formula & space group & functional & result \\
\hline
Sn$_3$Si & P$\bar{1}$ & DFT (r2SCAN) & volume 31.3 Å³/atom \\
AlSnN & P$\bar{3}$m1 & r2SCAN+rVV10 & formation energy -0.61 eV/atom \\